Calculated properties

formula, case, functional, remark, result
pristine copper (111) substrate, "N atom (bonded to 2 C and Hf; N-C 1.45 to 1.46 Å, N-Hf 2.06 Å) of intact adsorbed Hf(NEtMe)4, coverage 0.67 per nm²", r2SCAN ΔSCF on r2SCAN+rVV10 geometries, not checked against measurements, "initial-state part of the N 1s shift (relative to N bonded to 2 C and Hf in gaseous Hf(NEtMe)4, after adding the adsorbate-free surface's work function) 1.48 eV"
bare In0.5Ga0.5As(110), "N atom (bonded to 2 C, and to Ga of the surface) of intact adsorbed pyridine, coverage 0.69 per nm²", r2SCAN ΔSCF on r2SCAN+rVV10 geometries, not checked against measurements; the alloy is an ordered stand-in, initial-state part of the N 1s shift (relative to N bonded to 2 C in gaseous pyridine) 2.59 eV
SiO2 on the polar faces of GaN, N atom (bonded to 1 Ge at 1.87 Å and 3 Ga at 1.97 to 2.02 Å; bonded to the added Ge; 1.4 Å into the GaN from the interface at the Ga face (0001) of GaN) at a Ga dangling bond (backed by three N) with Ge in place of the Ga (charge +1; spin moment 1 μB; 0.7 Å into the GaN from the interface at the Ga face (0001) of GaN) in a stack, PBEsol ΔSCF on HSE06 geometries, atoms' shifts narrowly missed their lab check; one small model of the interface, initial-state contribution to the N 1s core-level shift relative to the mean line position inside defect-free GaN 0.63 eV; final-state contribution to the N 1s binding-energy shift relative to the mean line inside defect-free GaN -0.11 eV
hydroxylated (0001) surface of hexagonal La2O3 with 10.0 OH groups per nm², "N atom (in C6H17HfN2O; bonded to 2 C and Hf; accepting an H bond from O; one of 2 alike) of the adsorbed product of the step O-Hf(NEtMe)3* + H2O → O-Hf(NEtMe)2(OH)* + HNEtMe (earlier: Hf(NEtMe)4 binds at O-H and loses NEtMe as HNEtMe), coverage 0.83 per nm²", r2SCAN ΔSCF on r2SCAN+rVV10 geometries, "not checked against measurements; one of several forms of this termination; the surface is metastable, as it has a lower form; the product may have lower forms", "N 1s BE shift due to initial-state effects, relative to N coordinated by 2 C and Hf in gas-phase TEMAH -1.12 eV"
(111)Si/Si3N4 structure, N atom (bonded to 1 H at 1.01 Å and 2 Si at 1.67 to 1.72 Å; 5.7 Å from the defect's centre; 1.5 Å into the amorphous Si3N4 from the interface) at an N vacancy (charge 0; spin moment 1 μB; 1.2 Å into the amorphous Si3N4 from the interface) in a stack, PBEsol ΔSCF on HSE06 geometries, atoms' shifts narrowly missed their lab check; one small model of the interface, ΔEB^initial(N 1s) vs. the same atom without the defect -0.04 eV; final-state term of ΔEB(N 1s) relative to the same atom in the defect-free model -0.02 eV